First-principles data

[HSE06] VRuAgO6 (C2/c): calculated least direct gap = 1.24 eV
[r2SCAN] La3MnInS7 (P63): elastic constant (C11) = 99.6 GPa, elastic constant (C12) = 32.6 GPa, elastic constant (C13) = 40.8 GPa, elastic constant (C33) = 64.4 GPa, elastic constant (C44) = 31.2 GPa
[r2SCAN] LiMg3Zn (Cmcm): permittivity at 633 nm (ε1) = -27, permittivity at 633 nm (ε2) = 35
[r2SCAN] InAg2Cs3F9 (P-3m1): mean spins with what they induce (Ag) = 0.50 μB
[r2SCAN+rVV10] MgGeS3 (C2/m): volume = 21.9 Å³ per atom
[r2SCAN+rVV10 shifted to the HSE06 gap] C16H12BrNO2 (P-1): refractive index at 589 nm (at 45° from b) = 1.67, refractive index at 589 nm (at 28° from a) = 1.88, refractive index at 589 nm (at 45° from c) = 2.16
[r2SCAN] CaAg11Al (C2/m): quadrupole coupling size (Al) = 6.55 MHz, highest NQR line (Al) = 1.94 MHz
[r2SCAN] FeMnV4 (C2/m): bulk modulus = 103 GPa
[r2SCAN+rVV10] C16H13NO (P-1): electron mass (at 4° from [1−10]) = 1.2 m_e, electron mass (at 21° from [101]) = 5.0 m_e, electron mass (at 8° from [11−1]) = 17 m_e
[r2SCAN] Na3Pm2B3O9 (Amm2): nearest neighbours (B–O) = 1.36 Å, nearest neighbours (Na–O) = 2.31 Å, nearest neighbours (Pm–O) = 2.36 Å
[r2SCAN] Zr6FeSi2 (P-62m): colour CIELAB (L*) = 78, colour CIELAB (a*) = 0.00, colour CIELAB (b*) = 4, colour CIELAB (C*) = 4
[r2SCAN] CuNi12Sb3 (P4/mmm): states at Fermi level with spin-orbit coupling = 0.41 per eV per atom
[r2SCAN] Nb15Ta (Cmmm): interband ε2 (0.5 eV) = 15, interband ε2 (0.75 eV) = 6.8, interband ε2 (1 eV) = 7.8, interband ε2 (1.25 eV) = 11, interband ε2 (1.5 eV) = 13, interband ε2 (2 eV) = 17
[r2SCAN+rVV10] IrLa2Te (R3m): nearest neighbours (La–Ir) = 2.92 Å, nearest neighbours (La–Te) = 3.33 Å
[r2SCAN] AlPd2Sr (R-3m): nearest neighbours (Pd–Al) = 2.57 Å, nearest neighbours (Sr–Pd) = 3.22 Å
[r2SCAN+rVV10] AcSm2Cs3Se6 (C2/m): electron mass (along b) = 0.46 m_e, electron mass (at 8° from the normal to the bc plane) = 0.48 m_e, electron mass (at 8° from c) = 0.61 m_e